crystal & space group & theory & calculated band gap E_g [eV] \\
\hline
CrMg₃ & #139 & PBEsol+DMFT & 0.00 \\